GdSiO [C2/m], neutral Si vacancy (V$_\text{Si}$), 24-atom cell, from the pure elements | DFT-PBEsol | defect formation enthalpy ΔH$_f$ 2.3 eV